First-principles data

Within MACE-MPA-0 (machine-learned potential), the point defect Sn_As in lautite (CuAsS) (1 of 16 replaced) is found to have a substitution energy of -0.16 eV.

MgCd₆Se₆Te (No. 160) was studied in SCAN+rVV10, where its calculated maximum bandgap in the neighbourhood of the Fermi energy equals 0.854 eV and its calculated highest occupied to lowest unoccupied eigenvalue gap equals 0.854 eV.

The neutral point defect Vac_Se in ordered YTe₀.₅Se₀.₅ (No. 99) (cell size N_atoms = 32) was studied in OFR2, where its N(E) within ~0.4 eV of EF equals 0.522 states/eV per atom.

the (112̄0) V₂Ru₃Ge₂ surface (No. 160) (t_film = 10.4 Å) was studied in r2SCAN, where its WF equals 4.54 eV.

Within PBEsol, the neutral point defect Nᵢ in La₂RuIrP₂O₂ (No. 115) (32-atom supercell, elemental reference states) is found to have an E_form of 0.40 eV.

Within MS-PBEl, Fe₅Ga₂Al (No. 139) is found to have a N(E) within ~0.4 eV of EF of 0.821 states/eV per atom, a spin polarization near EF of -36.11 % and a maximum spin magnetic moment on a single atom of 2.496 μB.

As measured, La2O3 (hexagonal, P-3m1) has a formation enthalpy of -428.6 kcal/mol, or -3.717 eV/atom (298 K). Within LDA, cubic La₂O₃ (No. 206) (remark: doubtful: it includes the strain energy of another functional's geometry) is found to have an E_form of -3.73 eV per atom.

The point defect Ba_Rb (9-fold site) in RbBr₄ (No. 1) (1 of 6 replaced) was studied in r2SCAN, where its total spin magnetic moment of the cell equals 1 μB and its maximum spin magnetic moment on a single atom equals 0.272 μB.